First-principles data

scalar-relativistic PBE0 gives a free pair of neutral indium and lanthanum atoms (head-on approach along the lowest potential curve found, at the stated c.m. energy) (remark: not checked against measurements) a distance of closest approach at 1000 eV of 0.735 angstrom and a distance of closest approach at 3000 eV of 0.531 angstrom.
scalar-relativistic ωB97M-V predicts that a free pair of neutral helium and hafnium atoms (head-on approach along the lowest potential curve found, at the stated c.m. energy) (remark: not checked against measurements) has a distance of closest approach at 300 eV of 0.4675 angstrom, a distance of closest approach at 1000 eV of 0.2951 angstrom and a distance of closest approach at 3000 eV of 0.1817 angstrom.
scalar-relativistic PBE0 gives a free pair of neutral lithium and tungsten atoms (head-on approach along the lowest potential curve found, at the stated c.m. energy) (remark: not checked against measurements; lacks spin-orbit coupling, which matters here) a distance of closest approach at 1 eV of 1.808 angstrom, a distance of closest approach at 3 eV of 1.615 angstrom, a distance of closest approach at 10 eV of 1.260 angstrom, a distance of closest approach at 30 eV of 0.999 angstrom and a distance of closest approach at 100 eV of 0.742 angstrom.
scalar-relativistic LDA gives a free pair of neutral germanium and selenium atoms (head-on approach along the lowest potential curve found, at the stated c.m. energy) (remark: not checked against measurements) a distance of closest approach at 1000 eV of 0.594 angstrom and a distance of closest approach at 3000 eV of 0.4137 angstrom.
scalar-relativistic CCSD(T) gives an isolated pair of neutral Sr and Hf atoms (lowest electronic state found, head-on collision, by centre-of-mass energy) (remark: not checked against measurements) a distance of closest approach at 300 eV of 0.936 angstrom, a distance of closest approach at 1000 eV of 0.689 angstrom and a distance of closest approach at 3000 eV of 0.510 angstrom.
scalar-relativistic PBE0 gives a free pair of neutral hydrogen and magnesium atoms (head-on approach along the lowest potential curve found, at the stated c.m. energy) (remark: not checked against measurements) a distance of closest approach at 1000 eV of 0.0998 angstrom.
scalar-relativistic Hartree-Fock gives a free pair of neutral zinc and tellurium atoms (head-on approach along the lowest potential curve found, at the stated c.m. energy) (remark: not checked against measurements) a distance of closest approach at 1 eV of 2.120 angstrom, a distance of closest approach at 3 eV of 1.911 angstrom, a distance of closest approach at 10 eV of 1.649 angstrom, a distance of closest approach at 30 eV of 1.389 angstrom, a distance of closest approach at 100 eV of 1.112 angstrom and a distance of closest approach at 300 eV of 0.884 angstrom.
scalar-relativistic PBE0 gives an isolated pair of neutral Be and Mn atoms (lowest electronic state found, head-on collision, by centre-of-mass energy) (remark: not checked against measurements) a distance of closest approach at 1000 eV of 0.2877 angstrom and a distance of closest approach at 3000 eV of 0.1709 angstrom.
scalar-relativistic MP2 gives a free pair of neutral bromine and lutetium atoms (head-on approach along the lowest potential curve found, at the stated c.m. energy) (remark: not checked against measurements) a distance of closest approach at 1 eV of 1.853 angstrom, a distance of closest approach at 3 eV of 1.792 angstrom, a distance of closest approach at 10 eV of 1.647 angstrom, a distance of closest approach at 30 eV of 1.437 angstrom, a distance of closest approach at 300 eV of 0.911 angstrom and a distance of closest approach at 1000 eV of 0.673 angstrom.
scalar-relativistic ωB97M-V gives a free pair of neutral nickel and barium atoms (head-on approach along the lowest potential curve found, at the stated c.m. energy) (remark: not checked against measurements) a distance of closest approach at 1000 eV of 0.635 angstrom and a distance of closest approach at 3000 eV of 0.4556 angstrom.
scalar-relativistic ωB97M-V gives a free pair of neutral tellurium and platinum atoms (head-on approach along the lowest potential curve found, at the stated c.m. energy) (remark: not checked against measurements; lacks spin-orbit coupling, which matters here) a distance of closest approach at 1 eV of 1.905 angstrom, a distance of closest approach at 3 eV of 1.844 angstrom, a distance of closest approach at 10 eV of 1.706 angstrom, a distance of closest approach at 30 eV of 1.518 angstrom and a distance of closest approach at 100 eV of 1.268 angstrom.
scalar-relativistic MP2 predicts that a free pair of neutral beryllium and thallium atoms (head-on approach along the lowest potential curve found, at the stated c.m. energy) (remark: not checked against measurements) has a distance of closest approach at 1000 eV of 0.4038 angstrom.
scalar-relativistic ωB97M-V gives a free pair of neutral strontium and zirconium atoms (head-on approach along the lowest potential curve found, at the stated c.m. energy) (remark: not checked against measurements) a distance of closest approach at 1 eV of 2.419 angstrom, a distance of closest approach at 3 eV of 2.074 angstrom, a distance of closest approach at 10 eV of 1.770 angstrom, a distance of closest approach at 30 eV of 1.485 angstrom, a distance of closest approach at 100 eV of 1.179 angstrom and a distance of closest approach at 300 eV of 0.909 angstrom.
scalar-relativistic r²SCAN predicts that a free pair of neutral oxygen and ruthenium atoms (head-on approach along the lowest potential curve found, at the stated c.m. energy) (remark: not checked against measurements) has a distance of closest approach at 1 eV of 1.305 angstrom, a distance of closest approach at 3 eV of 1.262 angstrom, a distance of closest approach at 10 eV of 1.160 angstrom, a distance of closest approach at 30 eV of 1.014 angstrom, a distance of closest approach at 100 eV of 0.819 angstrom and a distance of closest approach at 300 eV of 0.641 angstrom.
scalar-relativistic r²SCAN gives a free pair of neutral sodium and indium atoms (head-on approach along the lowest potential curve found, at the stated c.m. energy) (remark: not checked against measurements) a distance of closest approach at 1000 eV of 0.508 angstrom and a distance of closest approach at 3000 eV of 0.3381 angstrom.
scalar-relativistic PBE0 predicts that a free pair of neutral yttrium and technetium atoms (head-on approach along the lowest potential curve found, at the stated c.m. energy) (remark: not checked against measurements) has a distance of closest approach at 1000 eV of 0.660 angstrom and a distance of closest approach at 3000 eV of 0.470 angstrom.
scalar-relativistic MP2 predicts that a free pair of neutral silicon and tin atoms (head-on approach along the lowest potential curve found, at the stated c.m. energy) (remark: not checked against measurements) has a distance of closest approach at 1000 eV of 0.549 angstrom and a distance of closest approach at 3000 eV of 0.3714 angstrom.
scalar-relativistic r²SCAN predicts that a free pair of neutral helium and silver atoms (head-on approach along the lowest potential curve found, at the stated c.m. energy) (remark: not checked against measurements) has a distance of closest approach at 1000 eV of 0.2755 angstrom and a distance of closest approach at 3000 eV of 0.1552 angstrom.
scalar-relativistic CCSD(T) gives an isolated pair of neutral Ne and Zr atoms (lowest electronic state found, head-on collision, by centre-of-mass energy) (remark: not checked against measurements) a distance of closest approach at 1 eV of 2.072 angstrom, a distance of closest approach at 3 eV of 1.763 angstrom, a distance of closest approach at 10 eV of 1.467 angstrom, a distance of closest approach at 30 eV of 1.200 angstrom, a distance of closest approach at 300 eV of 0.681 angstrom and a distance of closest approach at 1000 eV of 0.4676 angstrom.
scalar-relativistic r²SCAN gives a free pair of neutral neon and phosphorus atoms (head-on approach along the lowest potential curve found, at the stated c.m. energy) (remark: not checked against measurements) a distance of closest approach at 1 eV of 2.140 angstrom, a distance of closest approach at 3 eV of 1.767 angstrom, a distance of closest approach at 10 eV of 1.283 angstrom, a distance of closest approach at 30 eV of 1.014 angstrom, a distance of closest approach at 100 eV of 0.774 angstrom and a distance of closest approach at 300 eV of 0.572 angstrom.
scalar-relativistic MP2 predicts that a free pair of neutral titanium and lanthanum atoms (head-on approach along the lowest potential curve found, at the stated c.m. energy) (remark: not checked against measurements; less sure, as one determinant describes the pair poorly) has a distance of closest approach at 1 eV of 1.852 angstrom.
scalar-relativistic MP2 predicts that a free pair of neutral fluorine and silicon atoms (head-on approach along the lowest potential curve found, at the stated c.m. energy) (remark: not checked against measurements) has a distance of closest approach at 1 eV of 1.177 angstrom, a distance of closest approach at 3 eV of 1.144 angstrom, a distance of closest approach at 10 eV of 1.061 angstrom, a distance of closest approach at 30 eV of 0.933 angstrom, a distance of closest approach at 100 eV of 0.749 angstrom and a distance of closest approach at 300 eV of 0.522 angstrom.
scalar-relativistic PBE0 gives a free pair of neutral cesium and iridium atoms (head-on approach along the lowest potential curve found, at the stated c.m. energy) (remark: not checked against measurements) a distance of closest approach at 300 eV of 1.024 angstrom, a distance of closest approach at 1000 eV of 0.770 angstrom and a distance of closest approach at 3000 eV of 0.567 angstrom.
scalar-relativistic ωB97M-V gives a free pair of neutral helium and vanadium atoms (head-on approach along the lowest potential curve found, at the stated c.m. energy) (remark: not checked against measurements) a distance of closest approach at 1 eV of 1.565 angstrom, a distance of closest approach at 3 eV of 1.306 angstrom, a distance of closest approach at 10 eV of 1.049 angstrom, a distance of closest approach at 30 eV of 0.804 angstrom, a distance of closest approach at 100 eV of 0.545 angstrom and a distance of closest approach at 300 eV of 0.366 angstrom.
scalar-relativistic CCSD(T) gives an isolated pair of neutral Co and Hg atoms (lowest electronic state found, head-on collision, by centre-of-mass energy) (remark: not checked against measurements) a distance of closest approach at 1 eV of 2.211 angstrom, a distance of closest approach at 3 eV of 1.961 angstrom and a distance of closest approach at 10 eV of 1.688 angstrom.
scalar-relativistic LDA gives an isolated pair of neutral Sc and Br atoms (lowest electronic state found, head-on collision, by centre-of-mass energy) (remark: not checked against measurements) a distance of closest approach at 1 eV of 1.732 angstrom, a distance of closest approach at 3 eV of 1.673 angstrom, a distance of closest approach at 10 eV of 1.533 angstrom, a distance of closest approach at 30 eV of 1.326 angstrom, a distance of closest approach at 100 eV of 1.042 angstrom and a distance of closest approach at 300 eV of 0.789 angstrom.
scalar-relativistic CCSD(T) gives a free pair of neutral helium and lanthanum atoms (head-on approach along the lowest potential curve found, at the stated c.m. energy) (remark: not checked against measurements) a distance of closest approach at 1000 eV of 0.2954 angstrom and a distance of closest approach at 3000 eV of 0.1727 angstrom.
scalar-relativistic Hartree-Fock gives a free pair of neutral sulfur and silver atoms (head-on approach along the lowest potential curve found, at the stated c.m. energy) (remark: not checked against measurements) a distance of closest approach at 1 eV of 1.907 angstrom, a distance of closest approach at 3 eV of 1.776 angstrom, a distance of closest approach at 10 eV of 1.550 angstrom, a distance of closest approach at 30 eV of 1.296 angstrom, a distance of closest approach at 100 eV of 1.018 angstrom and a distance of closest approach at 300 eV of 0.796 angstrom.
scalar-relativistic ωB97M-V predicts that a free pair of neutral calcium and barium atoms (head-on approach along the lowest potential curve found, at the stated c.m. energy) (remark: not checked against measurements; the basis may hold a barely bound electron too tightly) has a distance of closest approach at 1000 eV of 0.610 angstrom.
scalar-relativistic MP2 gives an isolated pair of neutral Cr and Ga atoms (lowest electronic state found, head-on collision, by centre-of-mass energy) (remark: not checked against measurements) a distance of closest approach at 1 eV of 1.961 angstrom, a distance of closest approach at 3 eV of 1.799 angstrom, a distance of closest approach at 10 eV of 1.535 angstrom, a distance of closest approach at 100 eV of 0.986 angstrom, a distance of closest approach at 300 eV of 0.749 angstrom and a distance of closest approach at 1000 eV of 0.530 angstrom.
scalar-relativistic MP2 predicts that a free pair of neutral lithium and antimony atoms (head-on approach along the lowest potential curve found, at the stated c.m. energy) (remark: not checked against measurements) has a distance of closest approach at 1000 eV of 0.3345 angstrom and a distance of closest approach at 3000 eV of 0.202 angstrom.
scalar-relativistic LDA predicts that a free pair of neutral lithium and arsenic atoms (head-on approach along the lowest potential curve found, at the stated c.m. energy) (remark: not checked against measurements) has a distance of closest approach at 1 eV of 1.617 angstrom, a distance of closest approach at 3 eV of 1.472 angstrom, a distance of closest approach at 10 eV of 1.173 angstrom, a distance of closest approach at 30 eV of 0.902 angstrom, a distance of closest approach at 100 eV of 0.655 angstrom and a distance of closest approach at 300 eV of 0.4561 angstrom.